Relaxed structures from a DFT study of the etch step (*Si)2(*SiI)SiI + HF(g) → (*Si)2SiIF + *SiHI (HF breaking the Si-Si dimer bond) on Si(100)-(2×1), with one I on each dimer atom

They can include metastable forms, forms that only their symmetry keeps from distorting, and reference structures, such as a clean host or a free molecule. Many lattices were held, and may come from another functional. Learned potentials proposed many of the starting structures, and made any amorphous part.

A slab (1 F, 17 H, 8 I and 56 Si atoms), relaxed in r2SCAN+rVV10 with the first 32 atoms held:
82
Lattice="10.8715 0 0 0 10.8715 0 0 0 27.5" pbc="T T F"
H 0.806 0.806 6.005
H 6.239 0.804 6
H 1.912 1.912 6.005
H 7.35 1.914 6
H 3.524 3.524 6.005
H 8.957 3.522 6
H 4.63 4.63 6.005
H 10.068 4.632 6
H 0.804 6.239 6
H 6.242 6.242 6.005
H 7.348 7.348 6.005
H 1.914 7.35 6
H 3.522 8.957 6
H 8.959 8.959 6.005
H 4.632 10.068 6
H 10.066 10.066 6.005
Si 0 0 6.928
Si 5.436 0 6.928
Si 2.718 2.718 6.928
Si 8.154 2.718 6.928
Si 0 5.436 6.928
Si 5.436 5.436 6.928
Si 2.718 8.154 6.928
Si 8.154 8.154 6.928
Si 4.077 1.359 8.287
Si 9.513 1.359 8.287
Si 1.359 4.077 8.287
Si 6.795 4.077 8.287
Si 4.077 6.795 8.287
Si 9.513 6.795 8.287
Si 1.359 9.513 8.287
Si 6.795 9.513 8.287
Si 8.126 0.027 9.627
Si 10.84 2.747 9.647
Si 8.17 5.418 9.637
Si 2.699 5.456 9.636
Si 0.03 8.126 9.648
Si 2.746 10.844 9.627
Si 5.455 2.705 9.655
Si 5.417 8.166 9.655
Si 1.371 1.355 10.89
Si 4.077 4.101 10.936
Si 6.798 6.778 10.941
Si 9.499 9.517 10.893
Si 6.808 1.361 11.074
Si 9.495 4.095 11.083
Si 1.375 6.778 11.083
Si 4.063 9.509 11.074
Si 0 0.002 12.186
Si 2.706 2.722 12.218
Si 8.165 8.158 12.23
Si 5.434 5.44 12.298
Si 5.439 10.867 12.447
Si 8.144 2.735 12.488
Si 10.868 5.438 12.483
Si 2.73 8.135 12.49
Si 9.629 1.325 13.67
Si 4.014 1.426 13.671
Si 1.405 3.985 13.717
Si 9.459 6.885 13.729
Si 6.845 9.434 13.692
Si 1.236 9.542 13.666
Si 6.697 4.11 13.792
Si 4.184 6.77 13.801
Si 2.241 0.422 14.793
Si 8.62 10.451 14.804
Si 3.156 4.977 14.896
Si 7.699 5.906 14.91
Si 0.579 2.144 14.969
Si 4.815 3.217 14.975
Si 6.044 7.663 15.033
Si 10.289 8.731 14.972
I 7.891 0.742 16.828
F 5.426 5.51 16.806
I 3.047 10.165 16.808
I 8.657 4.999 16.979
I 2.196 5.885 16.962
I 0.472 2.352 17.42
I 4.787 2.577 17.415
H 5.319 4.742 17.358
I 6.114 8.321 17.413
I 10.442 8.546 17.422

A slab (1 F, 17 H, 8 I and 56 Si atoms), relaxed in r2SCAN+rVV10 with the first 32 atoms held:
82
Lattice="10.8715 0 0 0 10.8715 0 0 0 27.5" pbc="T T F"
H 0.806 0.806 6.005
H 6.239 0.804 6
H 1.912 1.912 6.005
H 7.35 1.914 6
H 3.524 3.524 6.005
H 8.957 3.522 6
H 4.63 4.63 6.005
H 10.068 4.632 6
H 0.804 6.239 6
H 6.242 6.242 6.005
H 7.348 7.348 6.005
H 1.914 7.35 6
H 3.522 8.957 6
H 8.959 8.959 6.005
H 4.632 10.068 6
H 10.066 10.066 6.005
Si 0 0 6.928
Si 5.436 0 6.928
Si 2.718 2.718 6.928
Si 8.154 2.718 6.928
Si 0 5.436 6.928
Si 5.436 5.436 6.928
Si 2.718 8.154 6.928
Si 8.154 8.154 6.928
Si 4.077 1.359 8.287
Si 9.513 1.359 8.287
Si 1.359 4.077 8.287
Si 6.795 4.077 8.287
Si 4.077 6.795 8.287
Si 9.513 6.795 8.287
Si 1.359 9.513 8.287
Si 6.795 9.513 8.287
Si 8.131 0.022 9.631
Si 8.176 5.414 9.632
Si 2.696 5.458 9.631
Si 2.74 10.849 9.632
Si 5.46 2.694 9.651
Si 10.848 2.741 9.651
Si 0.024 8.13 9.651
Si 5.412 8.177 9.651
Si 1.367 1.35 10.915
Si 4.068 4.085 10.914
Si 6.804 6.787 10.915
Si 9.504 9.521 10.914
Si 6.808 1.347 11.078
Si 9.5 4.088 11.078
Si 1.372 6.783 11.078
Si 4.065 9.524 11.078
Si -0.001 0 12.233
Si 2.718 2.718 12.231
Si 5.436 5.435 12.232
Si 8.154 8.154 12.233
Si 5.437 -0.001 12.475
Si 8.155 2.717 12.478
Si 0 5.436 12.476
Si 2.718 8.153 12.477
Si 9.612 1.318 13.719
Si 4.035 1.454 13.713
Si 1.398 3.977 13.716
Si 6.699 4.119 13.715
Si 4.179 6.757 13.717
Si 9.473 6.893 13.716
Si 6.837 9.416 13.717
Si 1.26 9.553 13.716
Si 2.272 0.445 14.849
Si 3.173 4.982 14.838
Si 7.709 5.883 14.848
Si 8.601 10.425 14.852
Si 0.573 2.145 14.991
Si 4.87 3.281 14.985
Si 6.01 7.585 14.991
Si 10.301 8.724 14.989
I 7.695 0.448 16.94
I 8.618 4.972 16.927
I 2.238 5.888 16.925
I 3.185 10.408 16.928
I 0.373 2.337 17.433
I 5.071 3.088 17.429
I 5.805 7.766 17.433
I 10.505 8.527 17.432
H 4.037 5.559 18.923
F 4.302 5.622 19.813

A slab (1 F, 17 H, 8 I and 56 Si atoms), relaxed in r2SCAN+rVV10 with the first 32 atoms held:
82
Lattice="10.8715 0 0 0 10.8715 0 0 0 27.5" pbc="T T F"
H 0.806 0.806 6.005
H 6.239 0.804 6
H 1.912 1.912 6.005
H 7.35 1.914 6
H 3.524 3.524 6.005
H 8.957 3.522 6
H 4.63 4.63 6.005
H 10.068 4.632 6
H 0.804 6.239 6
H 6.242 6.242 6.005
H 7.348 7.348 6.005
H 1.914 7.35 6
H 3.522 8.957 6
H 8.959 8.959 6.005
H 4.632 10.068 6
H 10.066 10.066 6.005
Si 0 0 6.928
Si 5.436 0 6.928
Si 2.718 2.718 6.928
Si 8.154 2.718 6.928
Si 0 5.436 6.928
Si 5.436 5.436 6.928
Si 2.718 8.154 6.928
Si 8.154 8.154 6.928
Si 4.077 1.359 8.287
Si 9.513 1.359 8.287
Si 1.359 4.077 8.287
Si 6.795 4.077 8.287
Si 4.077 6.795 8.287
Si 9.513 6.795 8.287
Si 1.359 9.513 8.287
Si 6.795 9.513 8.287
Si 8.131 0.022 9.631
Si 8.177 5.413 9.631
Si 2.695 5.458 9.631
Si 2.741 10.849 9.631
Si 5.459 2.694 9.65
Si 10.848 2.742 9.651
Si 0.024 8.13 9.651
Si 5.412 8.178 9.651
Si 1.367 1.349 10.914
Si 4.068 4.085 10.913
Si 6.805 6.787 10.913
Si 9.504 9.52 10.914
Si 6.807 1.347 11.078
Si 9.5 4.089 11.079
Si 1.371 6.783 11.078
Si 4.064 9.525 11.079
Si 2.718 2.718 12.23
Si 5.438 5.436 12.229
Si 8.154 8.154 12.232
Si 0 10.87 12.231
Si 5.437 0 12.475
Si 8.153 2.717 12.477
Si 0 5.437 12.476
Si 2.717 8.154 12.477
Si 9.61 1.316 13.714
Si 4.034 1.455 13.713
Si 1.397 3.977 13.714
Si 6.698 4.12 13.715
Si 4.179 6.756 13.712
Si 9.472 6.893 13.717
Si 6.836 9.415 13.716
Si 1.259 9.553 13.717
Si 2.27 0.447 14.848
Si 3.17 4.984 14.833
Si 7.707 5.883 14.849
Si 8.6 10.425 14.85
Si 0.569 2.146 14.986
Si 4.867 3.285 14.984
Si 6.009 7.584 14.99
Si 10.299 8.724 14.991
I 7.697 0.462 16.934
I 8.607 4.974 16.931
I 2.255 5.914 16.916
I 3.177 10.415 16.931
I 0.376 2.349 17.429
I 5.062 3.088 17.431
I 5.809 7.781 17.431
I 10.499 8.525 17.434
H 2.598 4.008 18.915
F 2.5 3.829 19.822

A slab (1 F, 17 H, 8 I and 56 Si atoms), relaxed in r2SCAN+rVV10 with the first 32 atoms held:
82
Lattice="10.8715 0 0 0 10.8715 0 0 0 27.5" pbc="T T F"
H 0.806 0.806 6.005
H 6.239 0.804 6
H 1.912 1.912 6.005
H 7.35 1.914 6
H 3.524 3.524 6.005
H 8.957 3.522 6
H 4.63 4.63 6.005
H 10.068 4.632 6
H 0.804 6.239 6
H 6.242 6.242 6.005
H 7.348 7.348 6.005
H 1.914 7.35 6
H 3.522 8.957 6
H 8.959 8.959 6.005
H 4.632 10.068 6
H 10.066 10.066 6.005
Si 0 0 6.928
Si 5.436 0 6.928
Si 2.718 2.718 6.928
Si 8.154 2.718 6.928
Si 0 5.436 6.928
Si 5.436 5.436 6.928
Si 2.718 8.154 6.928
Si 8.154 8.154 6.928
Si 4.077 1.359 8.287
Si 9.513 1.359 8.287
Si 1.359 4.077 8.287
Si 6.795 4.077 8.287
Si 4.077 6.795 8.287
Si 9.513 6.795 8.287
Si 1.359 9.513 8.287
Si 6.795 9.513 8.287
Si 8.131 0.019 9.635
Si 5.455 2.701 9.647
Si 8.175 5.418 9.632
Si 0.024 8.127 9.644
Si 5.414 8.157 9.648
Si 2.731 10.868 9.616
Si 10.857 2.747 9.657
Si 2.696 5.453 9.652
Si 1.386 1.368 10.932
Si 4.069 4.067 10.943
Si 6.781 6.75 10.937
Si 9.501 9.502 10.911
Si 4.038 9.516 11.022
Si 6.804 1.364 11.066
Si 9.531 4.127 11.075
Si 1.355 6.788 11.089
Si 8.163 8.106 12.223
Si 0.008 10.866 12.204
Si 2.746 2.706 12.298
Si 5.413 5.403 12.297
Si 8.175 2.759 12.431
Si 5.422 10.826 12.393
Si 0.017 5.455 12.54
Si 2.677 8.204 12.453
Si 9.641 1.373 13.623
Si 6.837 9.421 13.619
Si 4.04 1.308 13.711
Si 4.151 6.842 13.68
Si 1.475 4.019 13.792
Si 6.765 4.11 13.756
Si 9.45 6.908 13.798
Si 1.204 9.568 13.753
H 4.013 3.947 14.624
Si 8.558 10.52 14.699
Si 2.21 0.446 14.903
Si 7.65 5.928 14.936
Si 0.551 2.196 14.97
Si 5.108 2.947 14.987
Si 5.974 7.673 14.954
Si 10.185 8.816 15.026
Si 2.914 5.439 15.057
F 3.914 5.37 16.329
I 1.147 6.459 16.428
I 7.456 0.798 16.569
I 2.718 10.408 17.106
I 8.188 5.149 17.189
I 5.641 8.101 17.338
I 0.19 2.557 17.367
I 4.77 2.808 17.431
I 9.92 8.909 17.516

A slab (1 F, 17 H, 8 I and 56 Si atoms), relaxed in r2SCAN+rVV10 with the first 32 atoms held:
82
Lattice="10.8715 0 0 0 10.8715 0 0 0 27.5" pbc="T T F"
H 0.806 0.806 6.006
H 6.239 0.804 6
H 1.912 1.912 6.006
H 7.35 1.914 6
H 3.524 3.524 6.006
H 8.957 3.522 6
H 4.63 4.63 6.006
H 10.068 4.632 6
H 0.804 6.239 6
H 6.242 6.242 6.006
H 7.348 7.348 6.006
H 1.914 7.35 6
H 3.522 8.957 6
H 8.959 8.959 6.006
H 4.632 10.068 6
H 10.066 10.066 6.006
Si 0 0 6.928
Si 5.436 0 6.928
Si 2.718 2.718 6.928
Si 8.154 2.718 6.928
Si 0 5.436 6.928
Si 5.436 5.436 6.928
Si 2.718 8.154 6.928
Si 8.154 8.154 6.928
Si 4.077 1.359 8.287
Si 9.513 1.359 8.287
Si 1.359 4.077 8.287
Si 6.795 4.077 8.287
Si 4.077 6.795 8.287
Si 9.513 6.795 8.287
Si 1.359 9.513 8.287
Si 6.795 9.513 8.287
Si 8.134 0.022 9.635
Si 5.453 2.698 9.647
Si 10.868 2.74 9.649
Si 8.158 5.423 9.616
Si 0.027 8.13 9.645
Si 2.736 10.852 9.634
Si 2.701 5.457 9.653
Si 5.407 8.169 9.657
Si 1.403 1.374 10.94
Si 4.085 4.083 10.943
Si 6.785 6.766 10.931
Si 9.522 9.523 10.91
Si 9.509 4.116 11.023
Si 6.792 1.351 11.067
Si 1.368 6.799 11.09
Si 4.027 9.494 11.075
Si 8.158 8.144 12.203
Si 0.046 10.861 12.224
Si 2.75 2.74 12.3
Si 5.447 5.406 12.298
Si 8.199 2.733 12.394
Si 5.396 10.85 12.43
Si 10.824 5.475 12.453
Si 2.699 8.137 12.541
Si 9.604 1.317 13.62
Si 6.781 9.382 13.622
Si 1.314 4.004 13.686
Si 6.842 4.111 13.712
Si 4.043 1.386 13.758
Si 4.135 6.678 13.792
Si 9.458 6.948 13.751
Si 1.244 9.574 13.799
H 4.2 4.137 14.63
Si 8.504 10.466 14.697
Si 2.224 0.502 14.937
Si 7.709 5.941 14.899
Si 0.48 2.179 14.955
Si 5.203 3.044 14.99
Si 5.959 7.6 14.97
Si 10.206 8.839 15.025
Si 2.714 5.246 15.063
F 2.783 4.255 16.342
I 1.701 7.023 16.426
I 7.341 0.691 16.564
I 8.621 5.429 17.1
I 2.998 10.839 17.192
I 0.043 2.499 17.34
I 5.342 3.381 17.434
I 5.599 7.955 17.368
I 10.101 9.101 17.515
